{"compound": "O at the Σ5 (310)[001] symmetric tilt grain boundary in bcc Mo", "system": "one solute atom per 0.78 nm²", "method": "GGA-PBEsol", "remark": "the same calculation in r2SCAN missed its lab check", "min E_seg vs. interstitial solute in bulk Mo (E_seg < 0: segregation favored) [eV]": -2.15}